Crystal	System	Method	Result
the second transition state in the aqueous cleavage of the Al-N bond of Al(OH)F(H2O)-NHAl(OH)2(H2O) (a cluster model of AlN) by HF	3 further explicit waters, etchant at 1 mol/L, a path on which the metal first binds the new group; at this point: Al-N breaks	B3LYP-D4/C-PCM	aluminum–nitrogen separation along the bond to the leaving group 3.511 Å; absolute value of the imaginary frequency 61 1/cm
an intermediate of the gas-phase ligand exchange Mo((CH3)3CN)2(N(CH3)2)2 + AlH3 → MoH((CH3)3CN)2(N(CH3)2) + AlH2(N(CH3)2)	singlet, with both the old and the new bonds	ωB97X-D3(BJ)	d(Al–N) for the bond formed by the reaction 1.91 Å; Mayer bond index of the Al-N bond that the reaction creates 0.66
intermediate of the gas-phase ligand exchange Co(Me-amd)2 + Al(CH3)3 → Co(Me-amd)(CH3) + Al(Me-amd)(CH3)2	quartet, with both the old and the new bonds; Me-amd: N,N'-dimethylacetamidinate	ωB97X-D3(BJ)	d(Al–N) for the bond formed by the reaction 1.91 Å; Mayer bond index of the Al-N bond that the reaction creates 0.71